Calculated properties

compound, space group, system, functional, remark, result
AgCuAl2O4, P-6m2, -, GGA-PBEsol, -, lowest optical phonon at the zone centre (negative if imaginary) 64.36 cm⁻¹; mean electronic relative permittivity 5.837; long-wavelength refractive index (mean over directions) 2.416; birefringence (extraordinary less ordinary index) -0.247
B2 RhY, Pm-3m, -, PET-OMAD-S (machine-learned potential), -, bulk modulus 110 GPa
ScGa2, P6/mmm, -, r²SCAN, without LO-TO splitting, highest zone-center phonon 248 cm⁻¹
Zr2AlSi2, Immm, -, r²SCAN+SOC, -, volume 17.2 Å³ per atom
Cd2Zn5O7, R3m, -, r²SCAN+rVV10, -, formation energy -1.48 eV per atom
CuGa3P2Te2, P-4m2, -, SG4, doubtful: the gap is so narrow that the bands may be inverted, electron effective mass 0.11 electron masses
BeZnS2, Pmc21, -, GGA-PBEsol, -, volume 16.5 Å³ per atom
La2Pd2PAsO2, P4mm, -, HSE, -, formation energy -2.04 eV per atom
Ca4N2ClI, R-3m, -2.4% biaxial strain in the (11-20) plane, GGA-PBEsol, -, volume 19.5 Å³ per atom
SrZrCo2, P4/mmm, -, MACE-MPA-0 (machine-learned potential), -, formation energy 0.10 eV per atom
VPtSi, Pnma, -, GGA-PBEsol, not the ground state, density of states within about 0.4 eV of the Fermi level 0.725 states/eV per atom; spin polarisation near the Fermi level 29.03 %; largest spin moment on one atom 0.802 μB
Co2Fe, C2/c, -, EAM (force field), -, lowest optical phonon at the zone centre (negative if imaginary) 113.1 cm⁻¹